PbGeSSe [Pmn21], (100) surface, 8.1 Å film
functional: LDA
ionization potential: 4.95 eV

R8 Si(11-20) slab, 16.4 Å film with H-terminated surfaces
functional: LDA
ionization potential: 4.46 eV